Hf_Al-Hf_Al in alpha-aluminium oxide (charge 0, spin 1, about Ci symmetry, nucleus: Al with 6 O at 1.84 to 2.01 Å, 3.57 Å from the atom with the most spin, mean of 2 alike) was studied in r2SCAN on HSE06 geometries (remark: the ground state is unsure), where its ²⁷Al nuclear quadrupole coupling constant (NQCC) equals -4.63 MHz and its atomic spin population (Voronoi partitioning) equals 0.003 electrons.

Within RPBE on r2SCAN geometries, bismuth diffusion by exchange with a vacancy in titanium mononitride (#225) (on Ti's site, paired with a vacancy of Ti) (remark: the same calculation in r2SCAN missed its lab check) is found to have a diffusion activation energy at constant vacancy concentration of 2.81 eV.

The reaction O-Zr(NEtMe)3* + H2O → O-Zr(NEtMe)2(OH)* + HNEtMe (co-reactant's ligand exchange; following O-H* + Zr(NEtMe)4 → O-Zr(NEtMe)3* + HNEtMe; the grafted Zr is bonded to one O and one OH of the surface) on hydroxylated h-La2O3(0001) with 10.0 OH/nm² (1.20 nm² cell) was studied in rev-vdW-DF2//r2SCAN+rVV10 (remark: r2SCAN+rVV10 missed its lab check on barriers; a higher saddle may lie on the way; the barrier may be largely the molecule's release from another site; the saddle covers only a later part of the step; the saddle covers only part of the step), where its reverse barrier from the adsorbed products equals 0.75 eV.

Within HSE06 on r2SCAN geometries, an O atom (bonded to 3 In and 1 Zn; 3.23 Å from the defect) at an O vacancy (charge +2; the missing O was bonded to 3 In; nearest metals In at 1.9 Å, In at 2.2 Å, In at 2.5 Å, In at 3.0 Å and In at 3.2 Å) in amorphous ternary oxide containing indium and zinc in a mole ratio of 2 to 1 (remark: such values missed their lab check; a learned potential made the glass) is found to have a ¹⁷O quadrupole coupling C_Q (eQV_zz/h) of -3.96 MHz.

the oxidative attack of H2O2 on the Ge–Sn bond of the GeH2(OH)–SnH3 cluster model of GeSn in water (3 further explicit waters, etchant at 1 mol/L, multistep oxidation) was studied in ωB97M-V/SMD//B3LYP-D4 (remark: this method missed its lab check), where its Gibbs energy of activation at 25 °C taken as the largest increase from the reactants or any preceding minimum equals 128.2 kJ/mol, its decadic logarithm of the Eyring–Polanyi rate per bond in s⁻¹ at 25 °C with etchant at 1 mol dm⁻³ equals -9.7 and its log10 of the bimolecular Eyring rate constant per bond (L mol⁻¹ s⁻¹, 25 °C, dilute limit) equals -9.7.

A Se_P center in Al3GaP4 (#215) (an ordered alloy, with the pure elements as reservoirs) was studied in r2SCAN with HSE06 band edges (remark: not checked against measurements), where its defect formation energy E^f for a mid-gap Fermi level equals -0.30 eV and its equilibrium charge state for a mid-gap Fermi level equals 1 e.

the reaction HCOOH* → CHOH* + O* on Mo(321) precovered with 6.3 Br per nm² (1.11 nm² cell) was studied in harmonic transition-state theory on optB88-vdW//rev-vdW-DF2 (remark: the same calculation in rev-vdW-DF2 missed its lab check on clean surfaces' barriers), where its log10 of the forward rate constant in s⁻¹ at 200 °C equals 9.4, its log10 of the forward rate constant in s⁻¹ at 300 °C equals 10.0, its log10 of the forward rate constant in s⁻¹ at 400 °C equals 10.5 and its log10 of the reverse rate constant in s⁻¹ at 300 °C, per site at unit coverages equals -1.0.

AlN with 6.25% cation-site Hf doping compensated by 2.08% cation-site vacancies in the layered-hexagonal (h-BN-type) phase, layers held planar (clamped to the wurtzite phase's (0001) plane at 0% biaxial strain, one quasi-random Al44Hf3N48 cell) was studied in DFT (LDA) (remark: not checked against measurements), where its relative energy (wurtzite film = 0) equals 323.2 meV per formula unit.